{"compound": "BaBr3", "space_group": "P-1", "method": "r²SCAN+SOC", "average volume per atom [Å^3/atom]": 40.6}
{"compound": "ZnIn2SnO6", "space_group": "R3", "system": "+2.4% uniaxial strain along [0001]", "method": "GGA-PBEsol", "average volume per atom [Å^3/atom]": 12.2}
{"compound": "AlRu3Ti2", "space_group": "P4/mmm", "system": "(001)-plane biaxial strain: +1.2%", "method": "GGA-PBEsol", "average volume per atom [Å^3/atom]": 14.0}
{"compound": "GaAgHf4N2", "space_group": "P-6m2", "method": "r²SCAN", "average volume per atom [Å^3/atom]": 15.7}